1. reaction Ti(N(CH3)2)4* → Ti(CH3NCH2)(N(CH3)2)3* + H* on Si-terminated C54-TiSi2(111) precovered with 13.2 H per nm², periodic surface cell of 1.82 square nanometres: rev-vdW-DF2 (remark: this method missed its lab check on clean surfaces' barriers; the layer has a lower arrangement that the search missed; the surface itself rearranges; counts from the reactant's rearranged layer; the search may have missed a lower arrangement of the layer; may include a further rebuilding of the surface) change in transition-state energy from the clean surface, with both energies relative to the gas 0.19 eV